| Compound | Symmetry | Case | Theory | Remark | Result |
|---|---|---|---|---|---|
| orthorhombic BaCuS3Sm | Cmcm | - | DFT-r2SCAN | - | energy given off on taking up O2 4.84 eV per molecule; mass that the first step takes up as O2 14.3 % |
| Ag2CdGeS4 | Pmn21 | - | DFT-r2SCAN | - | energy given off on taking up O2 4.00 eV per molecule; mass that the first step takes up as O2 5.4 % |
| marcasite-type osmium ditelluride | - | - | r2SCAN+rVV10 | - | energy given off on taking up O2 3.17 eV per molecule; mass that the first step takes up as O2 21.6 % |
| Na2CdTiS4 | P2/c | - | r2SCAN+rVV10 | the crystal is unstable | energy given off on taking up O2 5.47 eV per molecule |
| orthorhombic CdAs2 (cadmium diarsenide) | Pna21 | - | r2SCAN+rVV10 | the crystal is unstable | energy given off on taking up O2 4.75 eV per molecule |
| Ni3Se2S4 | P21/c | - | DFT-r2SCAN | the crystal is unstable | energy given off on taking up O2 3.88 eV per molecule |
| CsCu3Te2 | C2/m | - | r2SCAN+rVV10 | the crystal is unstable | energy given off on taking up O2 4.26 eV per molecule |
| Tl2CdSnS4 | Pmma | - | DFT-r2SCAN | the crystal is unstable | energy given off on taking up O2 4.14 eV per molecule |
| triclinic GaRbS6Sn2 | P1 | - | r2SCAN+rVV10 | the crystal is unstable | energy given off on taking up O2 4.51 eV per molecule |
| tetragonal Au2HgSe2 | P41212 | - | r2SCAN+rVV10 | the crystal is unstable | energy given off on taking up O2 2.56 eV per molecule |
| tetragonal CdHgSe2 | I-42d | - | r2SCAN+rVV10 | the crystal is unstable | energy given off on taking up O2 2.98 eV per molecule |
| orthorhombic CsCuHg2Se3 | Ama2 | - | r2SCAN+rVV10 | the crystal is unstable | energy given off on taking up O2 4.18 eV per molecule |
| HoNi2Ge2 | I4/mmm | - | DFT-r2SCAN | - | energy given off on taking up O2 9.76 eV per molecule; mass that the first step takes up as O2 5.6 % |
| cinnabar mercuric telluride | P3121 | - | r2SCAN+rVV10 | - | energy given off on taking up O2 3.06 eV per molecule; mass that the first step takes up as O2 9.7 % |
| MnSe | P-43m | species: O2 | r2SCAN+rVV10 | - | energy given off on taking up O2 4.94 eV per molecule; mass that the first step takes up as O2 8.0 % |
| monoclinic S7Te2 | C2 | - | r2SCAN+rVV10 | the crystal is unstable | energy given off on taking up O2 3.77 eV per molecule |
| CsCuSe3 | C2/c | - | DFT-r2SCAN | the crystal is unstable | energy given off on taking up O2 5.71 eV per molecule |
| monoclinic CuGa2LiSe4 | Pc | - | r2SCAN+rVV10 | the crystal is unstable | energy given off on taking up O2 4.97 eV per molecule |
| Rb2PtTe2 | Immm | - | r2SCAN+rVV10 | - | energy given off on taking up O2 4.00 eV per molecule; mass that the first step takes up as O2 6.2 % |
| ottemannite Sn2S3 | Pnma | - | r2SCAN+rVV10 | - | energy given off on taking up O2 5.33 eV per molecule; mass that the first step takes up as O2 4.8 % |
| monoclinic Ba2GeSe4 | P21/m | - | r2SCAN+rVV10 | - | energy given off on taking up O2 4.49 eV per molecule; mass that the first step takes up as O2 2.4 % |
| orthorhombic S3SnTl2 | Cmcm | species: O2, start: crystal | DFT-PBE | - | energy given off on taking up O2 3.78 eV per molecule; mass that the first step takes up as O2 10.3 % |